EAM (force field) run on B2 CoAl in Pm-3m finished: bulk modulus B = 131 GPa; vs expt.: bulk modulus 162 GPa (CsCl type)
PBE run on Ag₅FBr₄ in I4/mmm finished: cell volume per atom = 25.0 Å^3/atom